DFT results

InGaAl₂O₆ in #8; optB88-vdW (remark: doubtful: it includes the strain energy of another functional's geometry); formation energy -2.5 eV per atom